First-principles data

Within r2SCAN+rVV10, the removal of one surface atom as GeH(g) on initially bare Si0.5Ge0.5(100), with buckled dimers (p(2×2)), after adsorbing 4.9 H per nm² (1.23 nm² cell) (remark: not checked against measurements; an upper bound; one random arrangement of the alloy) is found to have a ΔE$_{rem}$ (minimum over sites found, any ligands supplied by the surface) of 5.96 eV.
diffusion of the interstitial H along the coincidence interface of NiAl(110) with N-terminated wurtzite AlN(000-1) (matched at 8:11 surface cells, rotated by 12.4°, AlN strained by 3.7% and -2.7%) was studied in GGA-PBEsol (remark: the same calculation in r2SCAN missed its lab check; an idealized interface), where its [001] migration barrier equals 0.94 eV, its [1$\bar{1}$0] migration barrier equals 0.74 eV, its excess migration barrier over bulk for the easiest direction equals 0.18 eV and its migration barrier in the easiest direction minus the bulk's, plus the segregation energy equals -0.63 eV.